Calculations on the initial uptake of tetrakis(dimethylamido)hafnium after the inhibitor trimethoxy(propyl)silane (100 Pa; a full layer wherever it stays) on bare W(110) versus amorphous HfO2 with 6.7 OH per nm² (precursor at 10 Pa) with transition-state theory on r2SCAN+rVV10 (no better than guessing on published processes) (remark: this method missed its lab check on sticking probabilities; first steps on ideal surfaces, not a film's selectivity; one patch of a glass that a learned potential made; the limits are for a further step that takes 1 s or no time; this approach missed its lab check on selectivity) yield a lower bound on log10 of the ratio of uptake rates, W(110) to HfO2, at 150 °C of -1.4 and an upper limit of log10(R_W(110)/R_HfO2) for uptake at 150 °C of 10.4.